Relaxed structures from a DFT study of Ta on Si's site at the Si core of the 90° Shockley partial in SiC (F-43m)

They can include metastable forms and reference structures, such as a clean host or a free molecule. Learned potentials proposed many of the starting structures, and made any amorphous part.

The defect in the dipole's cell (C288Si287Ta, charge -1, net moment 0.1 μB), relaxed in r2SCAN:
576
Lattice="15.0888 -15.1411 0.0158 16.9147 15.1411 -0.0209 0 0 12.3218" pbc="T T T"
Si 17.459 -12.287 0.011
C 12.055 -10.415 0.011
Si 13.836 -9.777 0.01
C 8.444 -7.883 0.018
C 13.823 -7.883 0.008
Si 15.608 -7.254 0.006
C 15.646 -5.365 0.006
C 20.926 -5.383 0.006
Si 22.697 -4.786 0.022
Si 6.598 -4.696 0.011
Si 12.092 -4.711 0.003
Si 17.432 -4.734 0.003
C 22.752 -2.901 0.024
C 27.841 -2.918 0.007
C 6.518 -2.8 0.007
C 17.542 -2.846 0.001
Si 2.849 -2.201 0.003
C 2.608 -0.311 0.029
C 14.315 -0.313 -0.002
Si 0.806 0.321 0.003
Si 6.053 0.357 0.016
C 16.291 2.213 -0.003
C 27.268 2.158 0.006
Si 18.09 2.842 -0.006
Si 29.043 2.831 -0.006
Si 12.839 2.9 -0.002
C 18.16 4.734 0.001
C 23.552 4.683 0.029
C 12.873 4.766 0.005
Si 25.353 5.332 0.005
Si 14.636 5.377 0.002
Si 19.954 5.354 0.005
C 9.34 7.242 -0.004
C 14.636 7.255 0.006
C 19.967 7.253 0.003
Si 11.104 7.851 0.019
Si 16.4 7.885 0
Si 21.757 7.887 0.008
C 11.079 9.714 0.047
C 16.357 9.773 -0.004
C 21.726 9.79 -0.003
Si 12.824 10.354 0.006
Si 18.119 10.406 -0.008
Si 14.464 12.907 -0.018
Si 10.942 0.502 0.13
Si 23.545 2.757 0.065
Si 24.52 -2.324 0.171
C 25.057 -0.5 0.606
Si 8.849 0.523 1.155
C 26.59 -0.494 1.317
C 9.456 -2.705 1.354
C 13.052 -12.936 1.547
C 14.738 -10.407 1.549
C 20.034 -10.374 1.531
Si 16.506 -9.772 1.547
C 11.13 -7.886 1.548
C 16.491 -7.886 1.546
C 21.776 -7.885 1.538
Si 12.929 -7.25 1.549
Si 18.261 -7.251 1.544
Si 23.545 -7.294 1.55
C 12.968 -5.35 1.548
C 18.292 -5.371 1.544
C 7.542 -5.298 1.548
Si 20.065 -4.753 1.546
Si 14.774 -4.728 1.545
Si 9.367 -4.645 1.519
C 20.151 -2.87 1.54
C 3.774 -2.825 1.54
C 14.886 -2.836 1.547
Si 16.702 -2.203 1.54
Si 11.363 -2.131 1.516
C 22.175 -0.382 1.49
C 16.948 -0.318 1.525
Si 18.769 0.311 1.498
Si 30.17 0.312 1.511
C 3.262 2.224 1.533
C 13.666 2.227 1.539
C 18.969 2.2 1.528
C 8.463 2.328 1.458
Si 20.799 2.804 1.533
Si 4.987 2.895 1.517
Si 15.442 2.851 1.539
Si 10.218 2.955 1.523
C 15.503 4.739 1.542
C 20.851 4.709 1.543
C 26.245 4.667 1.54
C 10.226 4.801 1.536
Si 6.699 5.399 1.507
Si 11.997 5.384 1.544
Si 17.281 5.366 1.541
C 17.289 7.257 1.541
Si 13.749 7.873 1.547
Si 19.067 7.884 1.541
C 13.71 9.749 1.549
C 19.027 9.78 1.535
Si 15.458 10.393 1.536
Si 20.803 10.418 1.534
C 15.362 12.279 1.524
Si 17.098 12.928 1.522
C 16.883 14.82 1.518
Si 14.813 -12.295 1.55
Si 11.131 -9.802 1.552
Si 7.544 -7.232 1.558
C 23.54 -5.446 1.559
Si 25.289 -4.839 1.625
Si 21.923 -2.272 1.554
Si 26.962 -2.33 1.555
Si 5.541 -2.167 1.556
C 5.325 -0.273 1.606
C 11.796 -0.283 1.578
Si 3.474 0.339 1.562
Si 13.535 0.335 1.554
Si 26.268 2.729 1.553
Si 22.656 5.328 1.568
C 11.99 7.246 1.556
C 22.666 7.25 1.55
C 25.261 -2.996 1.715
C 24.386 2.108 1.657
Si 23.92 0.233 1.869
C 9.22 -0.177 2.89
C 29.276 -0.337 3.011
Si 21.343 0.269 3.02
Si 27.4 0.265 2.964
Si 7.587 2.941 3.01
C 7.583 4.797 3.041
C 15.714 -12.928 3.089
Si 17.465 -12.288 3.092
C 12.051 -10.422 3.089
C 17.396 -10.405 3.086
Si 13.834 -9.781 3.088
Si 19.151 -9.764 3.08
C 8.443 -7.882 3.097
C 13.823 -7.887 3.087
C 19.132 -7.891 3.082
Si 15.607 -7.255 3.085
Si 20.894 -7.275 3.08
Si 10.24 -7.228 3.085
C 15.646 -5.367 3.084
C 20.903 -5.418 3.085
C 10.263 -5.297 3.074
Si 22.667 -4.846 3.092
Si 6.61 -4.684 3.095
Si 12.085 -4.7 3.087
Si 17.431 -4.734 3.083
C 22.676 -3.02 3.09
C 27.844 -2.904 3.103
C 6.43 -2.763 3.1
C 12.169 -2.798 3.095
C 17.539 -2.849 3.08
Si 2.844 -2.204 3.09
Si 14.037 -2.188 3.09
Si 19.326 -2.223 3.077
Ta 8.456 -2.115 3.058
C 2.618 -0.311 3.087
C 14.316 -0.306 3.111
C 19.553 -0.335 3.057
Si 0.818 0.321 3.071
Si 16.12 0.322 3.086
Si 10.947 0.398 3.084
C 16.297 2.212 3.078
C 21.664 2.157 3.097
C 27.243 2.163 3.065
C 5.834 2.329 3.065
C 11.054 2.274 3.06
Si 18.095 2.838 3.074
Si 29.032 2.82 3.061
Si 12.819 2.873 3.076
C 12.861 4.748 3.083
C 18.163 4.732 3.079
C 23.549 4.682 3.129
Si 25.353 5.329 3.087
Si 9.346 5.399 3.073
Si 14.63 5.367 3.082
Si 19.957 5.351 3.083
C 14.631 7.248 3.086
C 9.338 7.252 3.082
C 19.968 7.253 3.081
Si 11.107 7.846 3.102
Si 16.396 7.881 3.081
Si 21.758 7.886 3.086
C 11.088 9.699 3.13
C 16.353 9.769 3.077
C 21.729 9.795 3.077
Si 12.823 10.357 3.095
Si 18.115 10.401 3.075
C 18.008 12.292 3.065
Si 14.459 12.916 3.056
Si 6.029 0.467 3.206
Si 23.534 2.758 3.186
Si 24.355 -2.348 3.268
C 23.847 -0.515 3.731
Si 8.138 0.503 4.237
C 22.308 -0.502 4.405
C 26.734 -0.381 4.549
C 8.448 2.321 4.548
C 13.038 -12.939 4.623
Si 14.808 -12.3 4.628
C 14.735 -10.411 4.629
C 20.033 -10.371 4.627
Si 11.149 -9.78 4.631
Si 16.504 -9.775 4.626
C 11.14 -7.874 4.625
C 16.488 -7.889 4.626
C 21.778 -7.883 4.62
Si 18.258 -7.256 4.622
Si 23.546 -7.284 4.637
Si 7.544 -7.235 4.641
Si 12.935 -7.246 4.625
C 12.973 -5.35 4.623
C 18.287 -5.378 4.624
C 23.542 -5.43 4.645
C 7.544 -5.305 4.636
Si 20.059 -4.766 4.623
Si 9.372 -4.671 4.627
Si 14.777 -4.728 4.625
C 20.136 -2.893 4.621
C 3.757 -2.843 4.642
C 14.892 -2.841 4.625
Si 21.905 -2.328 4.612
Si 26.956 -2.273 4.633
Si 5.507 -2.168 4.642
Si 16.704 -2.204 4.621
C 16.951 -0.319 4.622
Si 3.418 0.332 4.644
Si 18.75 0.314 4.604
Si 30.15 0.309 4.571
C 3.256 2.225 4.62
C 13.654 2.227 4.622
C 18.957 2.205 4.618
Si 15.438 2.847 4.619
Si 20.78 2.818 4.622
Si 26.338 2.808 4.638
Si 4.985 2.9 4.615
Si 10.209 2.905 4.597
C 15.5 4.736 4.622
C 20.843 4.719 4.628
C 26.28 4.711 4.623
C 10.22 4.77 4.609
Si 22.649 5.338 4.65
Si 6.701 5.397 4.592
Si 11.99 5.372 4.626
Si 17.28 5.362 4.62
C 11.987 7.237 4.639
C 17.287 7.253 4.621
C 22.663 7.255 4.631
Si 13.748 7.866 4.628
Si 19.065 7.879 4.621
C 13.712 9.741 4.628
C 19.023 9.773 4.616
Si 15.457 10.394 4.617
Si 20.797 10.41 4.618
C 15.361 12.284 4.603
Si 17.099 12.93 4.604
C 16.885 14.823 4.585
Si 25.298 -4.827 4.684
C 25.276 -2.976 4.74
C 9.463 -2.747 4.73
Si 11.331 -2.14 4.664
C 5.165 -0.293 4.678
C 11.609 -0.256 4.695
Si 13.465 0.344 4.651
C 24.558 2.141 4.742
Si 24.988 0.259 4.954
C 7.832 -0.281 5.966
Si 21.516 0.259 6.05
Si 8.316 -2.133 6.144
C 19.642 -0.339 6.103
C 29.358 -0.34 6.127
Si 27.565 0.264 6.082
C 21.695 2.158 6.139
C 5.879 2.251 6.142
Si 7.594 2.931 6.1
C 7.581 4.788 6.126
Si 9.347 5.387 6.147
Si 14.464 12.907 6.145
C 15.709 -12.928 6.17
Si 17.459 -12.287 6.171
C 12.055 -10.416 6.172
C 17.396 -10.4 6.167
Si 13.836 -9.777 6.17
Si 19.149 -9.746 6.16
C 8.444 -7.885 6.18
C 13.823 -7.884 6.168
C 19.137 -7.873 6.162
Si 15.608 -7.254 6.167
Si 20.905 -7.256 6.161
Si 10.243 -7.247 6.169
C 15.646 -5.366 6.167
C 20.926 -5.383 6.166
C 10.274 -5.339 6.159
Si 22.697 -4.787 6.183
Si 6.597 -4.699 6.175
Si 12.094 -4.715 6.165
Si 17.432 -4.734 6.164
C 22.752 -2.901 6.185
C 27.841 -2.918 6.169
C 6.514 -2.805 6.169
C 12.215 -2.822 6.17
C 17.542 -2.846 6.162
Si 2.849 -2.201 6.181
Si 14.049 -2.198 6.168
Si 19.338 -2.22 6.153
C 2.612 -0.31 6.192
C 14.312 -0.314 6.168
Si 0.808 0.321 6.165
Si 16.108 0.323 6.155
Si 6.055 0.356 6.174
C 16.29 2.212 6.16
C 27.268 2.157 6.167
C 11.082 2.348 6.154
Si 18.089 2.842 6.157
Si 23.545 2.756 6.227
Si 29.043 2.83 6.155
Si 12.836 2.899 6.161
C 18.159 4.734 6.162
C 23.552 4.682 6.191
C 12.872 4.765 6.166
Si 25.353 5.331 6.167
Si 14.635 5.376 6.164
Si 19.954 5.353 6.167
C 9.34 7.241 6.158
C 14.636 7.254 6.167
C 19.967 7.252 6.164
Si 11.104 7.851 6.181
Si 16.4 7.885 6.162
Si 21.756 7.886 6.169
C 11.079 9.713 6.209
C 16.356 9.772 6.159
C 21.726 9.788 6.158
Si 12.824 10.354 6.167
Si 18.119 10.406 6.156
C 18.011 12.296 6.152
Si 24.52 -2.324 6.332
Si 10.93 0.501 6.298
C 25.057 -0.5 6.767
Si 8.827 0.509 7.327
C 26.59 -0.494 7.478
C 9.41 -2.74 7.63
C 8.456 2.321 7.625
C 13.052 -12.936 7.708
Si 14.814 -12.295 7.711
C 14.739 -10.407 7.709
C 20.033 -10.37 7.689
Si 11.132 -9.805 7.714
Si 16.506 -9.772 7.708
C 11.132 -7.892 7.711
C 16.491 -7.887 7.706
C 21.776 -7.884 7.698
Si 12.93 -7.254 7.711
Si 18.261 -7.252 7.704
Si 23.545 -7.294 7.711
Si 7.545 -7.232 7.721
C 12.968 -5.354 7.71
C 18.292 -5.372 7.704
C 23.54 -5.446 7.72
C 7.548 -5.299 7.71
Si 20.065 -4.753 7.706
Si 9.368 -4.668 7.677
Si 14.775 -4.73 7.708
C 20.151 -2.87 7.7
C 3.815 -2.814 7.718
C 14.889 -2.839 7.712
Si 21.923 -2.272 7.715
Si 26.961 -2.33 7.716
Si 11.348 -2.151 7.69
Si 16.703 -2.205 7.702
Si 5.601 -2.147 7.732
C 22.175 -0.382 7.651
C 16.949 -0.319 7.688
Si 3.48 0.342 7.723
Si 13.515 0.328 7.721
Si 18.769 0.311 7.66
Si 30.171 0.312 7.673
C 3.262 2.227 7.693
C 13.658 2.22 7.702
C 18.969 2.2 7.69
Si 26.268 2.728 7.714
Si 15.436 2.848 7.702
Si 20.799 2.805 7.695
Si 4.985 2.901 7.675
Si 10.209 2.948 7.685
C 15.501 4.737 7.704
C 20.851 4.71 7.705
C 26.245 4.665 7.701
C 10.223 4.796 7.699
Si 22.657 5.329 7.73
Si 6.698 5.401 7.666
Si 11.994 5.38 7.705
Si 17.28 5.367 7.702
C 11.989 7.243 7.718
C 17.291 7.259 7.703
C 22.668 7.252 7.711
Si 13.748 7.871 7.709
Si 19.071 7.889 7.702
C 13.71 9.748 7.711
C 19.037 9.787 7.698
Si 15.458 10.393 7.699
Si 20.817 10.429 7.698
C 15.362 12.279 7.687
Si 17.098 12.929 7.688
C 16.884 14.821 7.68
Si 25.288 -4.839 7.786
C 5.336 -0.259 7.772
C 11.768 -0.297 7.75
C 24.386 2.107 7.818
C 25.26 -2.996 7.876
Si 23.92 0.233 8.03
C 9.1 -0.275 9.054
Si 27.4 0.265 9.125
C 15.715 -12.927 9.25
C 17.396 -10.404 9.247
Si 13.834 -9.782 9.249
Si 19.151 -9.762 9.241
C 13.824 -7.889 9.248
C 19.132 -7.89 9.243
Si 15.608 -7.257 9.246
Si 20.894 -7.274 9.24
Si 10.24 -7.232 9.247
C 15.647 -5.369 9.246
C 20.903 -5.417 9.246
C 10.26 -5.307 9.235
Si 12.083 -4.707 9.249
Si 17.432 -4.735 9.244
C 17.542 -2.85 9.241
Si 19.328 -2.223 9.238
Si 8.601 -2.106 9.184
C 2.621 -0.308 9.247
C 19.554 -0.336 9.217
C 29.275 -0.337 9.172
Si 0.82 0.322 9.231
Si 16.116 0.321 9.246
Si 21.343 0.269 9.18
C 11.023 2.239 9.22
C 16.296 2.212 9.239
C 27.244 2.162 9.226
C 5.826 2.35 9.227
Si 18.095 2.84 9.235
Si 29.032 2.819 9.222
Si 7.583 2.948 9.172
Si 12.8 2.853 9.237
C 12.852 4.735 9.244
C 18.165 4.736 9.24
C 7.582 4.802 9.201
Si 25.353 5.328 9.248
Si 9.345 5.399 9.233
Si 14.624 5.361 9.243
Si 19.961 5.358 9.244
C 14.63 7.244 9.246
C 9.338 7.252 9.243
C 19.978 7.265 9.242
Si 16.397 7.881 9.242
Si 21.772 7.904 9.247
C 16.356 9.77 9.238
C 21.76 9.829 9.237
Si 18.12 10.405 9.235
C 18.018 12.295 9.226
Si 14.457 12.916 9.217
Si 17.466 -12.287 9.253
C 12.051 -10.424 9.251
C 8.443 -7.884 9.259
Si 22.667 -4.845 9.253
Si 6.652 -4.638 9.256
C 22.675 -3.02 9.251
C 27.842 -2.904 9.264
C 12.171 -2.808 9.258
C 6.639 -2.67 9.254
Si 2.86 -2.199 9.25
Si 14.034 -2.192 9.252
C 14.31 -0.31 9.271
Si 10.877 0.348 9.251
C 21.664 2.157 9.258
Si 23.534 2.759 9.347
C 23.549 4.682 9.29
Si 11.107 7.846 9.263
C 11.088 9.698 9.291
Si 12.823 10.357 9.256
Si 24.355 -2.348 9.429
Si 6.016 0.499 9.375
C 23.848 -0.515 9.892
Si 8.112 0.516 10.407
C 22.309 -0.502 10.566
C 26.733 -0.381 10.71
Si 30.149 0.309 10.731
C 8.444 2.324 10.707
C 16.884 14.823 10.744
C 13.038 -12.939 10.784
Si 14.808 -12.3 10.789
C 14.735 -10.411 10.79
C 20.031 -10.366 10.79
Si 11.15 -9.78 10.792
Si 16.504 -9.775 10.788
C 11.141 -7.875 10.787
C 16.489 -7.89 10.787
C 21.777 -7.881 10.781
Si 18.258 -7.256 10.784
Si 23.546 -7.283 10.798
Si 7.545 -7.232 10.8
Si 12.935 -7.248 10.787
C 12.972 -5.353 10.785
C 18.288 -5.378 10.785
C 23.542 -5.429 10.806
C 7.548 -5.301 10.795
Si 20.059 -4.766 10.784
Si 25.298 -4.827 10.845
Si 9.364 -4.665 10.783
Si 14.777 -4.73 10.786
C 20.137 -2.894 10.782
C 3.798 -2.832 10.784
C 14.895 -2.844 10.783
C 9.402 -2.739 10.763
Si 21.905 -2.328 10.773
Si 26.955 -2.273 10.794
Si 11.304 -2.154 10.811
Si 16.705 -2.205 10.78
Si 5.567 -2.147 10.788
C 5.163 -0.283 10.841
C 16.952 -0.32 10.78
Si 3.417 0.333 10.807
Si 13.454 0.339 10.805
Si 18.75 0.315 10.763
C 3.256 2.227 10.782
C 13.648 2.222 10.78
C 18.958 2.205 10.778
Si 15.435 2.845 10.778
Si 20.78 2.82 10.782
Si 26.339 2.807 10.799
Si 4.981 2.907 10.78
Si 10.203 2.903 10.757
C 15.499 4.735 10.782
C 20.845 4.721 10.788
C 26.28 4.711 10.784
C 10.219 4.768 10.769
Si 22.65 5.341 10.81
Si 6.7 5.401 10.753
Si 11.989 5.37 10.786
Si 17.28 5.363 10.78
C 11.987 7.236 10.799
C 17.29 7.255 10.781
C 22.665 7.26 10.792
Si 13.748 7.865 10.788
Si 19.07 7.885 10.781
C 13.712 9.74 10.789
C 19.033 9.78 10.775
Si 15.457 10.395 10.776
Si 20.811 10.42 10.775
C 15.36 12.285 10.762
Si 17.098 12.93 10.76
C 25.275 -2.976 10.901
C 11.589 -0.269 10.851
C 24.559 2.141 10.903
Si 24.988 0.259 11.115
C 7.833 -0.271 12.124
Si 8.321 -2.121 12.216
Si 21.516 0.26 12.21
Si 27.565 0.264 12.243
C 15.708 -12.928 12.331
C 17.396 -10.4 12.329
Si 19.149 -9.746 12.324
C 19.137 -7.873 12.325
Si 20.905 -7.255 12.323
Si 10.241 -7.24 12.327
C 10.269 -5.327 12.315
C 12.211 -2.82 12.318
Si 14.047 -2.197 12.321
Si 19.338 -2.22 12.314
C 19.642 -0.339 12.263
C 29.358 -0.34 12.287
Si 16.11 0.323 12.31
C 21.695 2.158 12.299
C 5.879 2.252 12.305
C 11.084 2.35 12.311
Si 7.593 2.936 12.259
C 7.581 4.791 12.286
Si 9.347 5.388 12.307
C 18.011 12.295 12.301
